Calculated properties

## BaPtGe in P213
r2SCAN meta-GGA results
electrons per atom (filled shells, Ge 4p): 3.3
band centre from the Fermi level (filled shells, Ge 4p): -2.76 eV

## SrBi$_{2}$S$_{4}$ in Cmcm
r2SCAN+rVV10 results
quadrupole coupling size (Bi): 124 MHz
highest NQR line (Bi): 20.7 MHz